Formula & Space group & Case & Functional & Remark & Result \\
\hline
SnZnSbAs & No. 9 & (110) slab, top layer a half-occupied layer of Sb, then Zn, from the bulk band edges & DFT-HSE06 & - & ionization potential 4.54 eV \\
platinum manganese (MnPt) & No. 123 & V as a dilute alloying solute & DFT-r2SCAN & it replaces Mn & enthalpy of dissolution per solute atom at saturation 0.15 eV; volume change 0.0 Å³ per solute atom; magnetic moment m of the solute 2.2 μB \\
ordered Hf$_{0.5}$Zr$_{0.5}$O$_{2}$ & No. 2 & $\mathrm{Al_{Zr}}$ defect & DFT-HSE06 & - & charge-state transition level (1+/1−) referenced to the VBM 1.25 eV; charge-state transition level (1+/1−) under the CBM 4.18 eV \\
magnesium orthotitanate (Mg$_{2}$TiO$_{4}$) & No. 91 & $\mathrm{V_{Mg}}$ defect, Wyckoff position 4a (0, 0.25, 0) & r2SCAN with HSE06 band edges & - & charge-state transition level (3+/2+) referenced to the VBM 0.61 eV; charge-state transition level (3+/2+) under the CBM 4.62 eV; charge-state transition level (2+/1+) referenced to the VBM 1.06 eV; charge-state transition level (2+/1+) under the CBM 4.17 eV; charge-state transition level (1−/2−) referenced to the VBM 1.86 eV; charge-state transition level (1−/2−) under the CBM 3.37 eV \\
SbOF$_{3}$ & No. 2 & $\mathrm{Si_{Sb}}$ defect, Wyckoff site 2i, x = 0.03, y = 0.03, z = 0.21 & r2SCAN+rVV10 with HSE06 band edges & further charges may be stable & charge-state transition level (0/1−) referenced to the VBM 2.66 eV; charge-state transition level (0/1−) under the CBM 2.24 eV \\
TaFeB & P-62m & (10-10) surface, ending in half a plane of Fe over B and, on the other side, ending in half a plane of Fe over TaFeB & DFT-r2SCAN & - & mean surface energy γ 3.59 J/m2; average of the principal surface stresses (mean of both faces, tension positive) 3.1 N/m \\
Cu$_{2}$SiSe$_{3}$ & No. 9 & $\mathrm{Pm_{Cu}}$ defect, Wyckoff position 4a (0, 0.09, 0) & r2SCAN with HSE06 band edges & further charges may be stable; 4f levels left out & charge-state transition level (2+/0) referenced to the VBM 0.81 eV; charge-state transition level (2+/0) under the CBM 0.58 eV \\
lithium tetrafluoroantimonate (LiSbF$_{4}$) & No. 198 & (110) slab, top layer F, then Li, from the bulk band edges & DFT-r2SCAN & - & ionization potential 8.07 eV \\
In$_{2}$AgSbTe$_{2}$ & No. 36 & $\mathrm{Mg_{In}}$ defect, Δμ at the growth limit of lowest defect ΔH$_{f}$ & r2SCAN+rVV10 with HSE06 band edges & - & E$_{f}$(q = 0, E$_{F}$ = E$_{VBM}$) 0.63 eV; E$_{f}$(q = -1, E$_{F}$ = E$_{VBM}$) 0.70 eV \\
NaCs$_{2}$C$_{6}$N$_{9}$ & No. 176 & (11-20) slab, top layer N, then N, 4 C (out of C$_{4}$N$_{4}$), 4 N (out of C$_{4}$N$_{4}$) and N, from the bulk band edges & DFT-HSE06 & - & EA 1.56 eV \\
MnCaSr$_{3}$O$_{6}$ & No. 167 & (11-20) slab, top layer 2 Sr, then 2 O & r2SCAN+U & - & calculated band gap at the surface 2.72 eV \\
SnSe$_{1.889}$Te$_{0.111}$ & No. 164 & substitutionally disordered alloy & r2SCAN+rVV10 & - & mean Sn–Se NN distance 2.72 angstrom; mean Sn–Te NN distance 2.89 angstrom \\